Calculated properties

compound, symmetry, theory, E_f [eV/atom]
La5Sc5Si6, Amm2, r2SCAN, -0.65
Ca₃Au₈Sn, "R3m, No. 160", r2SCAN, -0.54
Hf₂ON₂, "P1, No. 1", r2SCAN, -2.47
cesium lanthanum double tungstate, "C2/c, No. 15", r2SCAN, -2.76
Zr₄Rh₇Ga₆, "Im3̄m, No. 229", r2SCAN, -0.82
YPdZn2, Cmcm, r2SCAN, -0.62
ScCrRh₄Ga₂, "P4/mmm, No. 123", r2SCAN, -0.77
SrTa2S6, C2/m, r2SCAN+rVV10, -1.30
Ce₃CuSiS₇, "P6₃, No. 173", r2SCAN, -1.83
NiPtF₂, "R3̄m, No. 166", r2SCAN+U+rVV10, -1.18
SrPaNbO₆, "P3̄1c, No. 163", r2SCAN, -3.40
ZrMn₂Pt₉, "P4/mmm, No. 123", r2SCAN, -0.71
Ca₂ZrPt₄Ga₃, "P4̄m2, No. 115", r2SCAN, -0.97
NaIn2PuI6, R3, r2SCAN+rVV10, -1.02
ZrAu₄, "I4/m, No. 87", r2SCAN, -0.45
Y₃C₂, "R3̄c, No. 167", r2SCAN, -0.34
KPb₂CrBr₈, "P2/m, No. 10", r2SCAN+U+rVV10, -1.11
SrAgAuSn₂, "I4̄m2, No. 119", r2SCAN, -0.47
HfSb, Cmcm, r2SCAN, -0.62
KSn2Se4, Cm, r2SCAN+rVV10, -0.70
Pb₂CuPuO₈, "C2/m, No. 12", r2SCAN+U, -1.54
AgScTe₂, "P4̄m2, No. 115", r2SCAN+rVV10, -0.83
IrSbBr₆, "C2, No. 5", r2SCAN+rVV10, -0.48
ScFe₂NiC, "P4/mmm, No. 123", r2SCAN, -0.12